DFT results

Ca+Ta co-substituted GaN in the zinc blende structure (cation site fractions: Ca 16.7%, Ta 8.33%), σ = 0, single SQS configuration, Ga$_{36}$Ca$_{8}$Ta$_{4}$N$_{48}$; HSE06 on r²SCAN+rVV10 geometries (remark: not checked against measurements); highest filled level relative to the wurtzite phase's (aligned at the anions) 0.49 eV; lowest empty level relative to the wurtzite phase's (aligned at the anions) -0.29 eV
layered hexagonal (held flat) AlN with Mg on 16.7% of the cation sites and Ti on 16.7% of the cation sites, stress-free, one quasi-random Al32Mg8Ti8N48 cell; HSE06 on r²SCAN+rVV10 geometries (remark: not checked against measurements); highest filled level relative to the wurtzite phase's (aligned at the anions) 0.52 eV; lowest empty level relative to the wurtzite phase's (aligned at the anions) -0.53 eV
rocksalt GaN co-doped with 2.08% Zn on the cation sublattice and 2.08% O on the anion sublattice, σ = 0, single SQS configuration, Ga$_{47}$ZnN$_{47}$O; HSE06 on r²SCAN+rVV10 geometries (remark: not checked against measurements); highest filled level relative to the wurtzite phase's (aligned at the anions) 0.13 eV; lowest empty level relative to the wurtzite phase's (aligned at the anions) -1.05 eV
zinc blende Ga0.75Sc0.25N with compensating vacancies on 2.08% of the cation sites and compensating vacancies on 2.08% of the N sites, stress-free, one quasi-random Ga35Sc12N47 cell; HSE06 on r²SCAN+rVV10 geometries (remark: not checked against measurements); highest filled level relative to the wurtzite phase's (aligned at the anions) 0.27 eV; lowest empty level relative to the wurtzite phase's (aligned at the anions) -0.09 eV